DFT results

Within DFT (PBE), Li2MoO4 (dilithium molybdate) (Pmn2_1) is found to have a calculated band-gap energy of 4.39 eV.
Within r2SCAN meta-GGA, BiOF (bismuth oxide fluoride) (P4/nmm) is found to have a calculated band-gap energy of 2.72 eV. Measurements on it find a band gap of 3.6 eV (approximate value).
AgAuS (Cmcm) was studied in HSE06+D3, where its calculated band-gap energy equals 1.33 eV.
Al2(CN2)3 (C2/m) was studied in r2SCAN+rVV10, where its calculated band-gap energy equals 3.08 eV.